Within DFT-PBEsol, monoclinic FePt$_3$B$_4$ (#6) is found to have a ⟨d⟩ from the Pt site to its 7 NNs of 2.376 angstrom.